Simulation summary

Within PBEsol on r2SCAN geometries, interstitial He at the inversion domain boundary of the type IDB* on (10-10) in AlN (P63mc) (charge 0) (remark: not checked against measurements) is found to have a segregation energy (on the lowest site in the fault, negative if bound) of -0.291 eV.
Within RPBE on rescaled r2SCAN geometries (VASP), nitrogen interstitial at an intrinsic-type stacking fault with (111) fault plane in ruthenium metal (Ru) (No. 225) (remark: not checked against measurements) is found to have a segregation energy (on the lowest site in the fault, negative if bound) of 0.952 eV and a segregation energy (on the lowest site near the fault, negative if bound) of 0.098 eV.
Li substituting for Nb at the unstable stacking fault for 1/2[1-11] slip on (110) in niobium metal (Nb) (No. 229) was studied in RPBE on r2SCAN geometries (remark: not checked against measurements), where its segregation energy (on the site nearest the fault plane, negative if bound) equals -0.162 eV.
Silicon occupying the carbon site at a single Shockley fault with (4,2) stacking on the (0001) plane of carborundum (SiC) (No. 186) (6H, Zhdanov sequence towards the Si face, q = 0) was studied in PBEsol on r2SCAN geometries (remark: not checked against measurements), where its segregation energy (on the site nearest the fault plane, negative if bound) equals 0.000 eV.
the As_Ir defect 0.8 Å beneath the Si-terminated (011) surface of IrSi (unit cell with b < a < c, As leaves the site during geometry optimization) was studied in rev-vdW-DF2 (remark: this method missed its lab check on pure metals; metastable, as the impurity lies lower away from the site; reference state: a whole plane shifted sideways, so it may depend on the slab's size), where its segregation energy (from the like site 3.5 Å deep, negative if this site is favored) equals -1.30 eV.
Cadmium on a gallium site at a coherent twin boundary (CTB) on (111) in gallium(III) phosphide (GaP) (No. 216) (ortho-twin, in the -1 charge state) was studied in r2SCAN (VASP) (remark: not checked against measurements; uncertain by about 0.005 eV from the potential step across the fault), where its segregation energy (on the site nearest the fault plane, negative if bound, from the side of the polar fault on which the guest's energy is lower) equals -0.029 eV.
Se replacing Si at a stacking fault with (110) fault plane in moly disilicide (MoSi2) (No. 139) (fault vector 1/4[1-11]) was studied in RPBE on r2SCAN geometries (remark: not checked against measurements), where its segregation energy (on the site nearest the fault plane, negative if bound) equals 0.477 eV and its segregation energy (on the lowest site near the fault, negative if bound) equals 0.057 eV.
Al on Ti's site at the top of the slip by 1/2[1-10] on (110) in TiN (Fm-3m) was studied in RPBE on r2SCAN geometries (remark: not checked against measurements), where its segregation energy (on the site nearest the fault plane, negative if bound) equals 0.006 eV and its segregation energy (on the lowest site near the fault, negative if bound) equals -0.061 eV.
V substituting for Rh at the unstable stacking fault for 1/6[11-2] slip on (111) in metallic rhodium (Rh) (No. 225) was studied in r2SCAN (remark: not checked against measurements), where its segregation energy (on the site nearest the fault plane, negative if bound) equals 0.075 eV, its segregation energy (on the lowest site near the fault, negative if bound) equals -0.130 eV and its change in the fault energy per 1% of sites (estimated for a dilute random solution) equals -2.7 mJ/m².
Substitutional Ta on the Al sublattice at an anti-phase boundary on (110) in ruthenium monoaluminide (RuAl) (No. 221) (1/2[1-11] shift, after a sideways translation away from the ideal geometry) was studied in RPBE on r2SCAN geometries (remark: not checked against measurements), where its segregation energy (on the site nearest the fault plane, negative if bound) equals 0.228 eV and its segregation energy (on the lowest site near the fault, negative if bound) equals 0.004 eV.
Cu_Co in CoSi(100) (Co/Si-terminated, site depth 0.1 Å) was studied in r2SCAN+rVV10 on rescaled rev-vdW-DF2 geometries (remark: the same calculation in rev-vdW-DF2 missed its lab check on pure metals; the slab may have a lower magnetic state), where its segregation energy (from the like site 4.3 Å deep, negative if this site is favored) equals -0.97 eV.
Within RPBE on r2SCAN geometries, As substituting for Ag at the unstable stacking fault for 1/6[11-2] slip on (111) in elemental silver (Ag) (No. 225) (remark: not checked against measurements) is found to have a segregation energy (on the site nearest the fault plane, negative if bound) of -0.041 eV.
Sn on Si's site at the intrinsic stacking fault on (111) in Si (Fd-3m) (charge 0) was studied in r2SCAN (VASP) (remark: not checked against measurements), where its segregation energy (on the site nearest the fault plane, negative if bound) equals -0.071 eV and its change in the fault energy per 1% of sites (estimated for a dilute random solution) equals -0.9 mJ/m².
Substitutional Ca on the Zn site at the (10-10) IDB* in zinc(II) oxide (ZnO) (No. 186) (defect charge of 0) was studied in HSE06 on r2SCAN geometries (remark: not checked against measurements), where its segregation energy (on the site nearest the fault plane, negative if bound) equals -0.073 eV.
Hf in place of one Ni atom 0.7 Å below the Ni-terminated δ-Ni2Si(100) surface (axes b < a < c) was studied in r2SCAN+rVV10 on rescaled rev-vdW-DF2 geometries (remark: the same calculation in rev-vdW-DF2 missed its lab check on pure metals; reference state: a whole plane shifted sideways, so it may depend on the slab's size), where its segregation energy (from the like site 3.8 Å deep, negative if this site is favored) equals -0.58 eV.
Sn on Ir's site at the top of the slip by 1/6[11-2] on (111) in Ir (Fm-3m) was studied in PBEsol on r2SCAN geometries (remark: not checked against measurements), where its segregation energy (on the site nearest the fault plane, negative if bound) equals -0.334 eV.
Within RPBE on r2SCAN geometries, Ru on W's site at the top of the slip by 1/2[1-11] on (110) in W (Im-3m) (remark: not checked against measurements) is found to have a segregation energy (on the site nearest the fault plane, negative if bound) of -0.715 eV.
Tungsten on a titanium site at an I2-type (0001) stacking fault in titanium (Ti) (No. 194) was studied in RPBE on r2SCAN geometries (remark: not checked against measurements), where its segregation energy (on the site nearest the fault plane, negative if bound) equals -0.254 eV.
I in place of one Zr atom 4.3 Å below the Si-terminated ZrSi2(021) surface (axes c < a < b, I relaxes off the site) was studied in r2SCAN+rVV10 on rescaled rev-vdW-DF2 geometries (remark: the same calculation in rev-vdW-DF2 missed its lab check on pure metals; reference state: a host atom moved far off its site), where its segregation energy (from the like site 4.6 Å deep, negative if this site is favored) equals 0.81 eV.
Within RPBE on r2SCAN geometries, Zr substituting for Cu at the unstable stacking fault for 1/6[11-2] slip on (111) in copper (Cu) (No. 225) (remark: not checked against measurements) is found to have a segregation energy (on the site nearest the fault plane, negative if bound) of -0.112 eV.
Within r2SCAN, Ge on Pt's site at the top of the slip by 1/6[11-2] on (111) in Pt (Fm-3m) (remark: not checked against measurements) is found to have a segregation energy (on the site nearest the fault plane, negative if bound) of -0.069 eV and a change in the fault energy per 1% of sites (estimated for a dilute random solution) of -6.1 mJ/m².
Within r2SCAN, Se substituting for Al at the unstable stacking fault for 1/6[11-2] slip on (111) in aluminium (Al) (No. 225) (remark: not checked against measurements) is found to have a segregation energy (on the site nearest the fault plane, negative if bound) of -0.228 eV and a change in the fault energy per 1% of sites (estimated for a dilute random solution) of -13.6 mJ/m².
Within PBEsol on rescaled r2SCAN geometries (VASP), Fe_Ga at the (111) extrinsic stacking fault in gallium(III) arsenide (GaAs) (No. 216) (defect charge of 0) (remark: not checked against measurements) is found to have a segregation energy (on the site nearest the fault plane, negative if bound) of -0.010 eV and a segregation energy (on the lowest site near the fault, negative if bound) of -0.032 eV.
Within r2SCAN, Y_B at the (111) intrinsic stacking fault in boron nitride (BN) (No. 216) (defect charge of 0) (remark: not checked against measurements) is found to have a segregation energy (on the site nearest the fault plane, negative if bound) of -0.988 eV and a change in the fault energy per 1% of sites (estimated for a dilute random solution) of -38.2 mJ/m².
As substituting for Mo at the unstable stacking fault for 1/2[1-11] slip on (110) in molybdenum (Mo) (No. 229) was studied in RPBE on r2SCAN geometries (remark: not checked against measurements; the reference site may not be converged), where its segregation energy (on the site nearest the fault plane, negative if bound) equals -0.861 eV.
Within r2SCAN, Ag_Zn at the (111) intrinsic stacking fault in zinc(II) selenide (ZnSe) (No. 216) (defect charge of -1) (remark: not checked against measurements) is found to have a segregation energy (on the site nearest the fault plane, negative if bound, from the side of the polar fault on which the guest's energy is lower) of -0.002 eV and a segregation energy (on the lowest site near the fault, negative if bound, from the side of the polar fault on which the guest's energy is lower) of -0.008 eV.
Within HSE06 on r2SCAN geometries, silver on a cadmium site at a coherent twin boundary (CTB) on (111) in cadmium(II) telluride (CdTe) (No. 216) (ortho-twin, in the -1 charge state) (remark: not checked against measurements) is found to have a segregation energy (on the site nearest the fault plane, negative if bound, from the side of the polar fault on which the guest's energy is lower) of 0.007 eV and a segregation energy (on the lowest site near the fault, negative if bound, from the side of the polar fault on which the guest's energy is lower) of 0.000 eV.
Within rev-vdW-DF2, substitutional P on the Ti site 1.0 Å below the Si-terminated C49-TiSi2(021) surface (axes a < c < b, P relaxes off the site) (remark: this method missed its lab check on pure metals; the real surface would probably be partly covered by its own adatoms; metastable, as the impurity lies lower away from the site; reference state: metastable, as a structure with a displaced host atom lies over 1 eV lower) is found to have a segregation energy (from the like site 4.5 Å deep, negative if this site is favored) of -1.75 eV.
Within PBEsol on rescaled r2SCAN geometries (VASP), N_As at the (111) intrinsic stacking fault in indium(III) arsenide (InAs) (No. 216) (defect charge of 0) (remark: not checked against measurements) is found to have a segregation energy (on the site nearest the fault plane, negative if bound) of -0.003 eV and a segregation energy (on the lowest site near the fault, negative if bound) of -0.008 eV.
Tin on an antimony site at a coherent twin boundary (CTB) on (111) in gallium(III) antimonide (GaSb) (No. 216) (ortho-twin, in the -1 charge state) was studied in r2SCAN (remark: not checked against measurements), where its segregation energy (on the site nearest the fault plane, negative if bound, from the side of the polar fault on which the guest's energy is lower) equals 0.013 eV and its segregation energy (on the lowest site near the fault, negative if bound, from the side of the polar fault on which the guest's energy is lower) equals 0.000 eV.
Within r2SCAN, Zr on Al's site at the intrinsic stacking fault on (111) in AlAs (F-43m) (charge +1) (remark: not checked against measurements) is found to have a segregation energy (on the site nearest the fault plane, negative if bound, from the side of the polar fault on which the guest's energy is lower) of -0.080 eV.
Within r2SCAN, phosphorus on a zirconium site at an I2-type (0001) stacking fault in zirconium (Zr) (No. 194) (remark: not checked against measurements) is found to have a segregation energy (on the site nearest the fault plane, negative if bound) of -0.512 eV.